## wurtzite AlN [P63mc], K on Al's site, charge -1, spin 1/2, about Cs symmetry, nucleus: Al with 4 N at 1.88 to 1.90 Å, 3.2 Å from the atom with the most spin, mean of 2 alike
DD-PBE0 on HSE06 geometries results
remark: the isotropic part lacks core polarization
isotropic ²⁷Al HFCC: 1.24 MHz
²⁷Al anisotropic hyperfine constant b (A∥ = a + 2b): 0.53 MHz

## alpha-Al2O3 [#167], rhenium incorporated on the aluminum sublattice, charge +2, spin 1, about C1 symmetry, nucleus: Al with 6 O at 1.84 to 1.96 Å, 3.33 Å from the atom with the most spin, the higher in axial coupling's size of 2 such
r²SCAN on HSE06 geometries results
remark: the isotropic part lacks core polarization
isotropic ²⁷Al HFCC: 9.87 MHz
²⁷Al anisotropic hyperfine constant b (A∥ = a + 2b): 1.14 MHz